First-principles data

Task: estimate the r2SCAN result for the magnesium silver cadmium telluride MgAgCd2Te4 [Ama2].
Answer: density of states within about 0.4 eV of the Fermi energy 0.463 states/eV per atom, Voigt–Reuss–Hill shear modulus 9.14 GPa, Hill Young's modulus EH 25.46 GPa, Poisson's ratio (Hill) 0.393, speed of sound (longitudinal, polycrystalline) 3.128 km/s and vt (polycrystal) 1.312 km/s

Task: estimate the RPA@r2SCAN result for the palladium iridium nickel germanide PdIrNi2Ge2 [P-6m2].
Answer: heat of formation -0.20 eV atom⁻¹